Pb2SnZrS2O4 in I4/m by MACE-MPA-0 (machine-learned potential) -> lowest zone-center optical phonon frequency (negative if imaginary) -126.3 cm-1
trigonal Co₇Fe₂Ni in P3m1 by MEAM (force field) -> lowest zone-center optical phonon frequency (negative if imaginary) 45.93 cm-1
orthorhombic Li₃NO₄ in Pnma by DFT-PBE -> lowest zone-center optical phonon frequency (negative if imaginary) 97.63 cm-1
cubic lead zirconate titanate 50/50 (Pb₂ZrTiO₆) in Fm3̄m by SevenNet-0 (machine-learned potential) -> lowest zone-center optical phonon frequency (negative if imaginary) -147.5 cm-1
trigonal CGeOPb in P3m1 by rev-vdW-DF2 -> lowest zone-center optical phonon frequency (negative if imaginary) 33.56 cm-1
monoclinic CCl₂P₂Sr₂ in C2/m by DFT-PBE -> lowest zone-center optical phonon frequency (negative if imaginary) 47.18 cm-1, average high-frequency dielectric constant 4.657, n_avg (long-wavelength limit, mean over directions) 2.158
rhombohedral O₆Pb₂SnTi in R3m, +2% biaxial strain parallel to (0001) by DFT-PBE -> lowest zone-center optical phonon frequency (negative if imaginary) -84.12 cm-1, average high-frequency dielectric constant 6.658, n_avg (long-wavelength limit, mean over directions) 2.580, signed birefringence (nε − nω) -0.060
cubic Ba₂O₆SnTi in Fm3̄m by DFT-PBE -> lowest zone-center optical phonon frequency (negative if imaginary) 115.3 cm-1, average high-frequency dielectric constant 5.334, n_avg (long-wavelength limit, mean over directions) 2.310, signed birefringence (nε − nω) 0.000
rhombohedral zinc metasilicate (ZnSiO₃) in R32 by MACE-MPA-0 (machine-learned potential) -> lowest zone-center optical phonon frequency (negative if imaginary) 72.81 cm-1
wurtzite boron monophosphide by DFT-PBE -> lowest zone-center optical phonon frequency (negative if imaginary) 215.6 cm-1, average high-frequency dielectric constant 9.097; vs experiment: BP (zinc-blende, F-43m): electronic permittivity = 8.2
tetragonal KO₆ScTi₂ in P4/mmm by PET-OMat-S (machine-learned potential) -> lowest zone-center optical phonon frequency (negative if imaginary) -252.9 cm-1
orthorhombic O₄TiZr in Cmmm by PW91 -> lowest zone-center optical phonon frequency (negative if imaginary) -203.9 cm-1